DFT results

Task: estimate the DFT (r2SCAN) result for PdRuF5 [P-1, #2].
Answer: average Pd Bader charge 1.16 e, average Ru Bader charge 1.99 e and average F Bader charge -0.63 e

Q: What does DFT (r2SCAN) give for V6GaSn [Pm-3, #200]?
A: The average V Bader charge is 0.41 e, the average Ga Bader charge is -1.14 e and the average Sn Bader charge is -1.31 e.

Q: What does DFT (r2SCAN) give for TiCo4Pt [F-43m]?
A: The average Ti Bader charge is 1.49 e, the average Co Bader charge is -0.10 e and the average Pt Bader charge is -1.08 e.

Task: estimate the r2SCAN+rVV10 result for Cs2HgI [Cmcm].
Answer: average Cs Bader charge 0.72 e, average Hg Bader charge -0.62 e and average I Bader charge -0.82 e

Task: estimate the DFT (r2SCAN) result for Ca5As3F [I4/mcm, #140].
Answer: average Ca Bader charge 1.43 e, average As Bader charge -2.08 e and average F Bader charge -0.90 e

Task: estimate the DFT (r2SCAN) result for Y2Pt [C2/m, #12].
Answer: average Y Bader charge 1.19 e and average Pt Bader charge -2.38 e

Q: What does DFT (r2SCAN) give for LaY2Cu2 [P4/mbm, #127]?
A: The average La Bader charge is 0.46 e, the average Y Bader charge is 1.35 e and the average Cu Bader charge is -1.58 e.

Q: What does DFT (r2SCAN) give for RhPt3Sn [Cmcm, #63]?
A: The average Rh Bader charge is -0.09 e, the average Pt Bader charge is -0.35 e and the average Sn Bader charge is 1.16 e.

Task: estimate the r2SCAN+rVV10 result for K4Y3ScS8 [R-3m, #166].
Answer: average K Bader charge 0.80 e, average Y Bader charge 2.03 e, average Sc Bader charge 1.91 e and average S Bader charge -1.40 e

Task: estimate the DFT (r2SCAN) result for La2Rh3AgSn4 [P-4m2, #115].
Answer: average La Bader charge 1.59 e, average Rh Bader charge -1.07 e, average Ag Bader charge -0.46 e and average Sn Bader charge 0.12 e

Task: estimate the r2SCAN+rVV10 result for Sr8RhZn2 [C2/m].
Answer: average Sr Bader charge 0.74 e, average Rh Bader charge -2.54 e and average Zn Bader charge -1.69 e

Task: estimate the r2SCAN+rVV10 result for TlYSe2 [R-3m].
Answer: average Tl Bader charge 0.58 e, average Y Bader charge 1.95 e and average Se Bader charge -1.26 e